First-principles data

formula; case; theory; remark; result
β-Si3N4(0001) with 6.0 NH2 and 6.0 NH per nm²; "etch step (*N)2(*NH)SiF + HF(g) → (*N)2SiF2···*NH2 (HF adding across the Si-N back bond (to *NH); biaxially strained by -2%), 1.44 nm² cell"; HSE06-D3(BJ)//r2SCAN+rVV10 with a ωB97M-V cluster correction; "r2SCAN+rVV10 missed its lab check on barriers; a lower path may exist"; "activation barrier (from the adsorbed state) 1.29 eV; transition-state energy (relative to the separated reactants) 0.84 eV; reverse barrier 0.58 eV"
bare Cu(111); "reaction Ru(EtCp)2 → C14H17Ru* + H* (by C-H scission; Ru(EtCp)2 = bis(ethylcyclopentadienyl)ruthenium) at a full inhibitor layer of CF3COOH (bound by CF3COOH → C2O2F3* + ½ H2; 6.1 per nm²), less one molecule per cell,, 1.48 nm² cell"; r2SCAN+rVV10; "not checked against measurements; the adsorbed precursor is ionized, so this holds only at about one per cell"; activation barrier (from the adsorbed state) 1.59 eV